Simulation summary

We ran DD-r²SCAN on an Ir-on-Ga substitution in monoclinic IGZO [P2/m] (cation-ordered structure, total magnetic moment 1 μB for q = +1 and 2 μB for q = 0) (remark: a lower electronic state was found; such values missed their lab check) and found that its emission width at 0 K (hole capture at charge 0) is 0.51 eV.
We ran RPBE//rev-vdW-DF2 on adsorbed CH on the Ni-terminated (100) surface of δ-Ni2Si (axis setting b < a < c) (surface cell area 1.05 nm²) (remark: not checked against measurements; the surface itself rearranges; at best metastable in rev-vdW-DF2) and found that its mean formation energy per adsorbate (9.6 per nm², against CH4(g) and H2(g)) is 2.52 eV.
We ran ωB97M-V//ωB97X-D3(BJ) on gaseous LuO⁻ (anion of: lutetium monoxide) and found that its ground-state spin multiplicity is 1.
We ran RPBE-D3//r²SCAN+rVV10 on Hf(NEtMe)4 adsorbed on Si0.5Ge0.5(100)-(2×1), with one Cl on each dimer atom (coverage 0.41 per nm², intact) (remark: not checked against measurements; the gap nearly closes, so it's sensitive to the cell and method; one random arrangement of the alloy) and found that its adsorption energy (negative if bound) is -0.60 eV.
We ran ωB97M-V/C-PCM//B3LYP-D4 on the Si-O bond-breaking step in wet etching of SiO2 (modeled by the Si(OSiH3)2Cl-OSiH3 cluster) by liquid water (microsolvated by 3 additional waters, in pure water, associative channel) (remark: this method missed its lab check) and found that its Gibbs energy of the reactant complex relative to the separated reactants (25 °C) is 34.5 kJ/mol, its Gibbs energy of the first transition state relative to the separated reactants (Si-O forms, 25 °C) is 48.2 kJ/mol, its Gibbs energy of the first intermediate relative to the separated reactants (adduct, 25 °C) is 44.5 kJ/mol, its Gibbs energy of the second transition state relative to the separated reactants (H transfer, 25 °C) is 74.5 kJ/mol, its Gibbs energy of the second intermediate relative to the separated reactants (adduct, 25 °C) is 64.7 kJ/mol and its Gibbs energy of the third intermediate relative to the separated reactants (adduct, 25 °C) is 53.5 kJ/mol.
We ran RPBE-D3//r²SCAN+rVV10 on trimethyl(pyrrolidino)silane adsorbed on amorphous SiO2 with 2.1 OSiMe3 and 2.1 OH per nm² (coverage 0.69 × 10¹⁴ cm⁻², molecular state) (remark: not checked against measurements; one small patch, and a learned potential made the glass; the surface is metastable, as it has a lower form) and found that its adsorption energy (negative if bound) is -0.69 eV.
When an isolated system of one neutral rubidium atom and one neutral lutetium atom (lowest electronic state found, positive when Lu carries the partial positive charge) is calculated with scalar-relativistic r²SCAN, the dipole moment (1.4 Å apart) is -0.41 D, the dipole moment (1.5 Å apart) is -0.71 D, the dipole moment (1.6 Å apart) is -1.62 D, the dipole moment (1.8 Å apart) is -2.82 D, the dipole moment (2 Å apart) is -3.41 D and the dipole moment (2.2 Å apart) is -4.09 D.
We ran rev-vdW-DF2 on the decomposition of surface-bound CH2CNHCH to surface-bound CH2CNHC and hydrogen adatom on Ru(0001) (remark: this method missed its lab check) and found that its activation barrier from the adsorbed reactant is 0.46 eV.
When the gas-phase reaction SiMe3F → SiMe2F + Me is calculated with a collision-limit estimate on r²SCAN-D4//PBE0-D3(BJ) (remark: not checked against measurements), the log10 of an upper bound on the high-pressure rate constant in s⁻¹ (200 °C) is -21.6, the log10 of an upper bound on the high-pressure rate constant in s⁻¹ (300 °C) is -14.6 and the log10 of an upper bound on the high-pressure rate constant in s⁻¹ (400 °C) is -9.6.
We ran GGA-PBEsol on GaN with dual cation substitution by Zn (12.5%) and Mo (4.17%) in the layered-hexagonal (h-BN-type) phase, layers held planar (0 GPa, Ga40Zn6Mo2N48 quasirandom supercell, single configuration) (remark: not checked against measurements) and found that its energy relative to the wurtzite phase is 345.6 meV per formula unit.
We ran r²SCAN + T-matrix and Boltzmann transport on a Mn-on-Si substitution in zinc-blende silicon carbide (defect conc. 1E20/cm3, q = +1, 2 unpaired e⁻, excl. free-carrier scattering) (remark: this method missed its lab check on dopants that give free carriers; the defect's scattering is probably a little low; leaves out scattering by the defect's spin or reorientation) and found that its mean phonon-defect scattering rate (2 THz) is 0.13 ns⁻¹, its mean phonon-defect scattering rate (3 THz) is 0.78 ns⁻¹, its mean phonon-defect scattering rate (4 THz) is 3.3 ns⁻¹, its mean phonon-defect scattering rate (6 THz) is 78 ns⁻¹, its mean phonon-defect scattering rate (8 THz) is 130 ns⁻¹ and its mean phonon-defect scattering rate (12 THz) is 68 ns⁻¹.
When gaseous ReO3 (name: rhenium trioxide) is calculated with ωB97M-V without VV10//ωB97X-D3(BJ), the dipole moment is 1.84 D.
When a Zn atom (with a share of the trapped electrons; neighbours O at 1.92, 1.96 and 2.02 Å; nearest metal In at 2.67 Å; 1.98 Å from the defect) at an O vacancy (charge 0; the missing O was bonded to 2 In and 2 Zn; nearest metals In at 2.0 Å, Zn at 2.0 Å, Zn at 2.1 Å, In at 2.4 Å and Zn at 3.4 Å) in amorphous In-Zn mixed oxide with a molar In-to-Zn ratio of 1:2 is calculated with r²SCAN (remark: a learned potential made the glass; it may ionize in a larger cell), the gain of s electrons in the atom's sphere (relative to the same atom without the defect) is 0.05.
When a Cl-on-O substitution in alpha-aluminum oxide [R-3c] (direction-averaged, defect charge +1, carrier-phonon scattering not included) is calculated with HSE06 (partly with r²SCAN force constants) + T-matrix and Boltzmann transport (remark: the same calculation in r2SCAN missed its lab check on dopants that give free carriers; the defect's scattering is probably a little low), the threshold defect concentration (lowering the lattice thermal conductivity at 300 K by 10%) is 6.7e+19 cm⁻³.
We ran ωB97M-V//ωB97X-D3(BJ) on the gas-phase dissociation HfCpBr3⁺ → HfCpBr2⁺ + Br (remark: not checked against measurements) and found that its dissociation energy at 0 K is 1.72 eV.
We ran rev-vdW-DF2//r²SCAN+rVV10 on the reaction N-H* + Ru(tmm)(CO)3 → N-Ru(CO)3(tmm·H)* (Ru(tmm)(CO)3 = tricarbonyl(trimethylenemethane)ruthenium) at a full inhibitor layer of HCOOH (bound by HCOOH + NH2* → CHO2* + NH3; 4.3 per nm²), less one molecule per cell, on amorphous Si3N4 surface with 4.3 NH2 nm⁻² and 4.3 NH nm⁻² (1.16 nm² supercell) (remark: not checked against measurements; its edge-sharing tetrahedra may be unusually reactive; one patch of a glass that a learned potential made; the slab has a lower form) and found that its reaction energy (from the separated reactants to the adsorbed products) is 0.10 eV.